GLLB-SC predicts that ordered Ga<sub>1.5</sub>Al<sub>0.5</sub>O<sub>3</sub> (space group Cm) has a m<sub>e</sub>* of 0.32 m0.